{"compound": "Ti₁₂CuNi₃ intermetallic", "space_group": "No. 139", "method": "PBEsol", "K0 [GPa]": 137}
{"compound": "quadruple perovskite CaMn₃V₄O₁₂", "system": "S-for-O substitution (S_O), 1 of 24 replaced", "method": "PBEsol", "electronic density of states near the Fermi level (within about 0.4 eV) [states/eV per atom]": 0.503, "degree of spin polarisation around EF [%]": 46.04, "net spin magnetisation per cell [μ_B]": 37.49, "maximum site-projected spin moment [μ_B]": 3.679}